Crystal & Space group & System & experiment & Method & Remark & Surface energy per unit area [J/m2] \\
\hline
TiTaSi2 & Immm & (100) surface plane, 5.4 Å film & - & WC & doubtful: it includes the strain energy of another functional's geometry & 2.27 \\
ScAlN2 & P3m1 & (11-20) surface plane, 6.7 Å film & - & DFT (PBEsol) & doubtful: it includes the strain energy of another functional's geometry & 1.56 \\
zinc-blende InP & - & (110) surface plane, 12.6 Å film & surface energy 0.86 J/m² (single crystal, (110) face, indentation bend fracture) & DFT (PBE) & - & 0.59 \\
Zr2CN & R-3m & (11-20) surface plane, 8.2 Å film & - & PET-MAD-S 1.6 (machine-learned potential) & - & 3.23 \\
CdCoO2 & R-3m & (10-10) surface, 5.3 Å film & - & DFT (PBEsol) & - & 0.75 \\
AgCu2 & P-3m1 & (11-20) surface plane, 4.0 Å film & - & EAM (force field) & - & 1.43 \\
cubic AlP & - & (110) surface plane, 3.9 Å film & - & DFT (PBE) & doubtful: it includes the strain energy of another functional's geometry & 0.74 \\
Co2Ni3 & Immm & (001) surface plane, 18.4 Å film & - & DFT (PBEsol) & - & 2.97 \\